With PBE, we obtain for CeCs2I6 [Fm-3m] a theoretical density of 4.24 g/cm^3, a ΔE vs. competing phases of -47 meV per atom and a cohesive energy per atom of 2.92 eV/atom.
With r2SCAN, we obtain for Ni4BP [P-6] a mean atomic volume of 10 Å³ per atom.
Calculations on RaBa2TiS5 [I4/mcm] with HSE06 yield a computed VBM–CBM gap of 2.2 eV.
With r2SCAN, we obtain for SrVNiAs2 [P4/nmm] a formation energy per atom of -0.8 eV/atom.
With r2SCAN+U, we obtain for TiLiSi2O6 [C2/c] a mean atomic volume of 11 Å³ per atom.
With an optimally tuned hybrid with spin-orbit coupling, we obtain for ZnCuBS3 [C2221] a computed VBM–CBM gap of 3.3 eV.
Calculations on Ge2AsNCl2 [Pc] with rev-vdW-DF2 yield a formation energy per atom of -0.4 eV/atom.
With r2SCAN, we obtain for TlMn2AsS [I4mm] a net magnetic moment μ of 0.0 Bohr magnetons per atom.